Computed values

formula; symmetry; case; method; remark; formation enthalpy [eV]
thiospinel MnSc2S4; -; neutral antisite Mn on the Sc sublattice, 28-atom cell, chemical potentials of the pure elements; HSE06; not the ground state; 3.99
WMo8Pt3; P2/m; neutral Pt-on-Mo antisite (site 4 of 5), 24-atom cell, from the pure elements; HSE06; doubtful: it includes the strain energy of another functional's geometry; -0.88
Nb2Te; P4/nmm; neutral vacant Nb site (13-fold site), 24-atom supercell, Te-rich conditions; LDA; doubtful: it includes the strain energy of another functional's geometry; 1.45
Zn3CdMg4O8; P3m1; neutral antisite Zn on the Mg sublattice (site 4 of 4), 48-atom cell, chemical potentials of the pure elements; SevenNet-l3i5 (machine-learned potential); -; 2.35
AlIn3As2Sb2; P1; neutral vacant In site (site 1 of 3), 32-atom cell, chemical potentials of the pure elements; PBEsol+D3; doubtful: it includes the strain energy of another functional's geometry; 2.47
AlZn2BaGe; I4mm; neutral vacant Ge site, 25-atom cell, chemical potentials of the pure elements; PET-MAD-S 1.6 (machine-learned potential); -; 1.80
Ag2Au5; P-1; neutral vacant Ag site, 28-atom supercell, Ag-rich conditions; r²SCAN; -; 0.79
Sn2Cd2MgSe5; Cm; neutral vacant Sn site (site 2 of 2), 30-atom cell, chemical potentials of the pure elements; HSE06; doubtful: it includes the strain energy of another functional's geometry; 0.65